{"compound": "rutile TiO2 with 1 Mg for Ti and 1 O vacancy in 8 formula units", "system": "lowest arrangement found, (001) film at 0% biaxial strain, space group Cm, the ideal rutile cell's axes a ≤ b", "method": "PBEsol on r2SCAN+rVV10 geometries", "remark": "not checked against measurements", "average magnesium Born charge along a [e]": 2.36, "mean magnesium dynamical effective charge along the b axis [e]": 2.36, "mean Born effective charge Z*cc of Mg [e]": 2.37, "average titanium Born charge along a [e]": 5.50, "mean titanium dynamical effective charge along the b axis [e]": 5.50, "mean Born effective charge Z*cc of Ti [e]": 6.42}
{"compound": "MgO in the rock-salt structure", "system": "(001) film at 0% biaxial strain, space group Fm-3m, pseudocubic axes a ≤ b", "method": "PBEsol on r2SCAN+rVV10 geometries", "remark": "not checked against measurements", "average magnesium Born charge along a [e]": 1.96, "mean magnesium dynamical effective charge along the b axis [e]": 1.96, "mean Born effective charge Z*cc of Mg [e]": 1.96, "average oxygen Born charge along a [e]": -1.96, "mean oxygen dynamical effective charge along the b axis [e]": -1.96, "mean Born effective charge Z*cc of O [e]": -1.96}
{"compound": "(001) rs-MgO/rs-CaO SL", "system": "2 and 2 cation planes in turn, stress-free, space group P4/nmm, pseudocubic axes a ≤ b", "method": "PBEsol on r2SCAN+rVV10 geometries", "remark": "not checked against measurements", "average magnesium Born charge along a [e]": 2.07, "mean magnesium dynamical effective charge along the b axis [e]": 2.07, "mean Born effective charge Z*cc of Mg [e]": 2.07, "average calcium Born charge along a [e]": 2.39, "mean calcium dynamical effective charge along the b axis [e]": 2.39, "mean Born effective charge Z*cc of Ca [e]": 2.24}
{"compound": "(110) rs-MgO/rs-BeO SL", "system": "3 and 1 cation planes in turn, stress-free, space group Pm, pseudocubic axes a ≤ b", "method": "PBEsol on r2SCAN+rVV10 geometries", "remark": "not checked against measurements", "average magnesium Born charge along a [e]": 1.97, "mean magnesium dynamical effective charge along the b axis [e]": 1.97, "mean Born effective charge Z*cc of Mg [e]": 2.00, "average beryllium Born charge along a [e]": 1.84, "mean beryllium dynamical effective charge along the b axis [e]": 1.84, "mean Born effective charge Z*cc of Be [e]": 1.70}
{"compound": "Sr-alloyed rock-salt MgO containing 1 Sr in place of Mg per 16 formula units", "system": "stress-free, space group Im-3m, pseudocubic axes a ≤ b ≤ c", "method": "PBEsol on r2SCAN+rVV10 geometries", "remark": "not checked against measurements", "average magnesium Born charge along a [e]": 1.99, "mean magnesium dynamical effective charge along the b axis [e]": 1.99, "mean Born effective charge Z*cc of Mg [e]": 1.99, "average strontium Born charge along a [e]": 2.42, "mean strontium dynamical effective charge along the b axis [e]": 2.42, "mean Born effective charge Z*cc of Sr [e]": 2.42}
{"compound": "Be-alloyed rock-salt MgO containing 1 Be in place of Mg per 16 formula units", "system": "(111) film at -1% biaxial strain, space group Cm, pseudocubic axes a ≤ b ≤ c", "method": "PBEsol on r2SCAN+rVV10 geometries", "remark": "not checked against measurements", "average magnesium Born charge along a [e]": 1.96, "mean magnesium dynamical effective charge along the b axis [e]": 1.96, "mean Born effective charge Z*cc of Mg [e]": 1.96, "average beryllium Born charge along a [e]": 2.05, "mean beryllium dynamical effective charge along the b axis [e]": 2.05, "mean Born effective charge Z*cc of Be [e]": 2.04}
{"compound": "perovskite CaTiO3 with 1 Mg for Ti and 1 O vacancy in 8 formula units", "system": "lowest arrangement found, stress-free, space group P1, pseudocubic axes a ≤ b ≤ c", "method": "PBEsol on r2SCAN+rVV10 geometries", "remark": "not checked against measurements", "average magnesium Born charge along a [e]": 2.70, "mean magnesium dynamical effective charge along the b axis [e]": 1.89, "mean Born effective charge Z*cc of Mg [e]": 2.74, "average oxygen Born charge along a [e]": -2.89, "mean oxygen dynamical effective charge along the b axis [e]": -2.84, "mean Born effective charge Z*cc of O [e]": -2.88}